We ran GGA-PBEsol on stannite-type copper cobalt tin selenide (+1.2% (110) biaxial strain) and found that its out-of-plane strain ε⊥ for the (110) orientation is -1.215 %.
We ran GGA-PBE on lutetium nickel borocarbide in No. 139 (-0.5% (110) biaxial strain) and found that its out-of-plane strain ε⊥ for the (110) orientation is 0.315 %.
We ran GGA-PBE on tetragonal perovskite lead(II) titanate (-1.2% (110) biaxial strain) and found that its out-of-plane strain ε⊥ for the (110) orientation is 0.519 %.
When BaO6RuSrTi in No. 99 (-0.75% (110) biaxial strain) is calculated with GGA-PBE, the out-of-plane strain ε⊥ for the (110) orientation is 0.514 %.